Simulation summary

Q: What does r2SCAN+rVV10 give for a surface Ru atom (bonded to O and 9 Ru, and to In of the adsorbate; 1.2 Å below the adsorbate-free surface's top heavy atom; one of 3 alike) beside reacted InMe3 (split into CH3In (on Ru) and 2 × CH3 (on Ru)) on 0.25 ML O(hcp)/Ru(0001)-(2×2) (θ = 0.99 nm⁻²) (remark: other products may be lower)?
A: The bonded Ru–O distance is 2.02 Å, the length of the shortest ruthenium–ruthenium bond is 2.59 Å, the d_max(Ru–Ru) is 2.82 Å and the d(Ru–In_ads) is 2.76 Å.